Simulation summary

1. PdP2 in C2/c, -0.8% strain applied along the [001] axis: evGW0@r2SCAN calculated band gap 0.6 eV [measured: unstrained PdP2 (C2/c): band gap 0.65 eV]
2. NbCo2Zn in Fm-3m, +2.4% biaxial strain in the (001) plane, other dimensions held: r2SCAN calculated band gap 0.0 eV
3. Mg2BeHgZn2Te4S2 in P1: HSE06 calculated band gap 2.1 eV
4. Cs2AlH5 in P4/mmm: HSE06 calculated band gap 3.2 eV
5. IrCu7 in P4/mmm: HSE12 calculated band gap 0.0 eV
6. Sr2OsO6 in P-3: HSE06 calculated band gap 2.0 eV
7. LaAgOS in Cmme: HSE06 calculated band gap 2.6 eV
8. ordered Ga0.75Al0.25Sb in P-43m, under 8 GPa pressure: GLLB-SC calculated band gap 1.1 eV
9. TaVPd2Si4 in P4/mmm: HSE06 calculated band gap 0.0 eV
10. ZrRhAl2 in P4/mmm: PBEsol calculated band gap 0.0 eV
11. YRuGa5 in P4/mmm: vdW-DF3-opt2 calculated band gap 0.0 eV
12. HgZn3STe3 in R3m: N12 calculated band gap 0.0 eV